DFT results

Crystal & Space group & System & Theory & Remark & Result & experiment \\
\hline
IrPd$_2$NiGe$_2$ & P$\bar{4}$m2 & uniaxially strained by +2.4% along [100], zero transverse strain & DFT (PBE) & - & density of electronic states g(E) within roughly 0.2 eV on either side of the Fermi level 0.424 states/eV per atom; E(ε) − E(0) 5.284 meV per atom; applied uniaxial stress (σ > 0 for tension) 4.628 GPa & - \\
vanadium aluminium carbide MAX phase & - & -2% isotropic strain within the (0001) plane & DFT (PBE) & - & density of electronic states g(E) within roughly 0.2 eV on either side of the Fermi level 0.550 states/eV per atom; E(ε) − E(0) 11.37 meV per atom; average of the two in-plane principal stresses (tension taken as positive) -7.603 GPa & - \\
Sr2RuNbO6 & P4/mmm & - & DFT (PBE) & - & density of electronic states g(E) within roughly 0.2 eV on either side of the Fermi level 0.246 states/eV per atom; spin polarization around the Fermi energy -44.57 %; maximum atom-resolved spin moment 0.881 μ_B & - \\
NbSn3S8 & - & sheet & DFT-LDA & - & density of electronic states g(E) within roughly 0.2 eV on either side of the Fermi level 0.352 states/eV per atom & - \\
Pt$_2$STe & - & nanosheet, -1% uniaxial strain along the shortest lattice vector & DFT (PBEsol) & - & density of electronic states g(E) within roughly 0.2 eV on either side of the Fermi level 0.554 states/eV per atom; E(ε) − E(0) 0.455 meV per atom; uniaxial stress (tension positive) -0.449 N/m & - \\
RuGa & Pm-3m & on the lattice of CoGa & DFT (PBEsol) & - & density of electronic states g(E) within roughly 0.2 eV on either side of the Fermi level 0.719 states/eV per atom; average v$_F$ 5.648 10⁵ m/s & - \\
Zn$_3$Bi & I4/mmm & - & AM05 & - & density of electronic states g(E) within roughly 0.2 eV on either side of the Fermi level 0.288 states/eV per atom; average v$_F$ 13.81 10⁵ m/s & - \\
Na$_2$TiCrO$_6$ & P4/mmm & - & LAK & - & density of electronic states g(E) within roughly 0.2 eV on either side of the Fermi level 0.236 states/eV per atom & - \\
SrHg$_2$SnO$_5$ & P3m1 & - & revPBE+D3(BJ) & doubtful & density of electronic states g(E) within roughly 0.2 eV on either side of the Fermi level 0.078 states/eV per atom & - \\
PbSnTe$_2$ & Pmma & - & LAK & doubtful & density of electronic states g(E) within roughly 0.2 eV on either side of the Fermi level 0.064 states/eV per atom & - \\
rock-salt indium(III) arsenide & Fm$\bar{3}$m & - & r2SCAN meta-GGA & - & density of electronic states g(E) within roughly 0.2 eV on either side of the Fermi level 0.535 states/eV per atom; average v$_F$ 8.007 10⁵ m/s & - \\
rock-salt TiN & Fm-3m & - & DFT (PBE) & - & density of electronic states g(E) within roughly 0.2 eV on either side of the Fermi level 0.427 states/eV per atom; average v$_F$ 6.985 10⁵ m/s; G$_{VRH}$ 189.4 GPa; modulus of elasticity (Hill average) 463.1 GPa; second-order elastic constant C$_{11}$ 584.3 GPa; second-order elastic constant C$_{12}$ 125.5 GPa & shear modulus = 173 GPa (Brillouin scattering), Young's modulus = 343 GPa, C11 = 631 GPa (cubic), C12 = 165 GPa (cubic) \\